First-principles data

| Compound | Space group | Case | Theory | Remark | Result |
|---|---|---|---|---|---|
| clean (111) surface of copper | - | reaction [C4H10O3P]* + Ru(dmbd)(CO)3 → [C4H10O3P]Ru(dmbd)(CO)2* + CO (Ru(dmbd)(CO)3 = tricarbonyl(2,3-dimethylbutadiene)ruthenium) at a full inhibitor layer of butylphosphonic acid (bound by BuPO3H2 → PC4H10O3* + ½ H2; 5.4 per nm²), less one molecule per cell,, 1.48 nm² cell, gas at 10 Pa | transition-state theory on rev-vdW-DF2//r²SCAN+rVV10 | not checked against measurements; from a constrained structure, not a true saddle; the reference layer relaxed to a lower form; with estimated vibrations | log10 of the rate constant of the reaction from the adsorbed state in s⁻¹ (250 °C) -23.8 |
| Ru$_{2}$Si | Pnma, #62 | migration of a lattice Ru atom into a neighboring V_Ru site, 2.75 Å jump with fractional vector -0.35, 0, 0.28, from the 4c Ru site whose nearest neighbor is Si at 2.45 Å to the 4c Ru site whose nearest neighbor is Si at 2.44 Å | GGA-PBEsol | not checked against measurements; may depend on the cell's size | energy barrier 1.98 eV; energy barrier of the reverse jump 1.77 eV |